Calculated properties

| compound | space group | case | theory | remark | formation energy [eV/atom] |
|---|---|---|---|---|---|
| SiZr$_2$TiO$_8$ | C2/m, No. 12 | - | MACE-MPA-0 (machine-learned potential) | - | -3.1 |
| spinel CdCr2O4 | Fd-3m | spins ferromagnetic | PBE | doubtful: it includes the strain energy of another functional's geometry | -1.8 |
| GeSi$_2$O$_6$ | C2, No. 5 | - | rSCAN | doubtful: it includes the strain energy of another functional's geometry | -2.5 |
| VAlCSi | R3m, No. 160 | - | PBE | - | -0.2 |
| Zn$_5$C$_2$Te | P-62m, No. 189 | - | PBE+D3 | - | 0.4 |
| Sc$_3$B$_5$Sb$_8$ | P3m1, No. 156 | - | r2SCAN+rVV10 | doubtful: it includes the strain energy of another functional's geometry | 0.2 |
| AgCo | P3m1, No. 156 | - | MACE-MPA-0 (machine-learned potential) | - | 0.3 |
| SnSSe | P3m1, No. 156 | ordered, space group P3m1, 10% unlike pairs | PBEsol+D3(BJ) | doubtful: it includes the strain energy of another functional's geometry | -0.5 |